Calculated properties

CCSD(T)//ωB97X-D3(BJ) run on the gas-phase dissociative electron attachment e⁻ + SnCl3(SMe) → SnCl3 + SMe⁻ (remark: not checked against measurements) finished: thermochemical reaction threshold ΔE(0 K) = 1.01 eV